Computed values

- Sb (P4/mmm): r2SCAN meta-GGA DOS near EF (about ±0.4 eV) 0.465 states/eV per atom, maximum phonon frequency at Γ (simulation cell) 92.53 cm-1
- FeCo2Sb (I4/mmm): DFT (PBEsol) theoretical density 9.707 g cm⁻³, mean nearest-neighbour distance 2.563 Å, unit-cell edge length a 3.893 Å, lattice parameter c 6.672 Å, average Co-site bond length (12 nearest neighbors) 2.626 Å